{"compound": "InTi", "space_group": "R-3m, rhombohedral", "method": "DFT-PBE", "average DOS within approximately ±0.2 eV of the Fermi level [states/eV per atom]": 1.144, "mean magnitude of the group velocity on the Fermi surface [10⁵ m/s]": 2.703}